Simulation summary

Q: What does r2SCAN give for an In atom (neighbours O at 2.04, 2.06, 2.13, 2.17 and 2.27 Å; nearest metal Zn at 3.05 Å; 3.22 Å from the defect) at an O vacancy (charge +1; the missing O was bonded to 1 In and 2 Ga; nearest metals Ga at 1.8 Å, Ga at 2.0 Å, In at 2.5 Å, In at 3.2 Å and Ga at 3.7 Å) in amorphous InGaZnO4 (cooled at 3 K/ps) (remark: a learned potential made the glass; this form is never the stable one in HSE06)?
A: The s-orbital spin population in the atom's PAW sphere is -0.001 electrons, the p-orbital spin population in the atom's PAW sphere is -0.002 electrons and the l = 2 spin population in the atom's PAW augmentation sphere is 0.000 electrons.